Simulation summary

Task: estimate the DFT (r2SCAN) result for a neutral Pd vacancy in Pt5PdAg2 (C2/m) (32-atom cell).
Answer: mean outward shift of the defect site's first shell of neighbours -0.069 Å and largest shift of a host atom 0.080 Å

Q: What does DFT (LDA) give for a sheet of ZrSnS3Se (Pmn21) (1 layer) (remark: doubtful)?
A: The work function is 6.41 eV.

Task: estimate the DFT (r2SCAN) result for La2RuNi3Si4 (P-4m2, No. 115).
Answer: density of states within about 0.4 eV of the Fermi level 0.456 states/eV per atom

Q: What does mBJ give for a Cl_{O} center in double perovskite Ba2MgMoO6 (1-in-24 replacement) (remark: doubtful)?
A: The net spin moment of the cell is 1 μB and the largest spin moment on one atom is 0.330 μB.

Q: What does DFT (r2SCAN) give for Ag5Cu3 (I4mm, No. 107)?
A: The formation energy is 0.09 eV/atom.

Task: estimate the DFT-PBEsol result for Ga5N2Sb3 (Cm).
Answer: volume 20.3 Å³/atom

Q: What does rVV10 give for GaAlAsSb (Pmm2) (remark: doubtful: it includes the strain energy of another functional's geometry)?
A: The formation energy is -0.25 eV/atom.

Task: estimate the hybrid DFT (HSE06) result for the (110) surface of YTaN2O (Pmc21) (9.0 Å film).
Answer: electron affinity 2.22 eV